silanol-terminated α-quartz SiO₂(0001) slab (geminal SiOH: 9.7 nm⁻²), surface O atom (bonded to H and Si, and to Hf of the adsorbate; donating an H bond to O; 0.1 Å above the adsorbate-free surface's top heavy atom) beside the adsorbed product of the step O-H* + HfCl4 → O-HfCl3* + HCl, coverage 0.70 per nm² / PBEsol ΔSCF on r2SCAN+rVV10 geometries (remark: its lab check passed, but had no case like this; the product may have lower forms) / BE(O 1s) relative to E_vac of the surface prior to adsorption (single-line experimental calibration): 538.96 eV / O 1s chemical shift referenced to the substrate's own O 1s line: 0.99 eV